DFT results

Q: What does DFT-HSE06 give for a (110)-oriented AlPdRhZn surface in P4mm, no. 99 (thickness t = 10.7 Å) (remark: doubtful: it includes the strain energy of another functional's geometry)?
A: The surface energy is 1.6 J/m2.

Task: estimate the vdW-DF2 result for Ir₂Mo in Pnma, no. 62.
Answer: density of states within about 0.4 eV of the Fermi level 0.569 states/eV per atom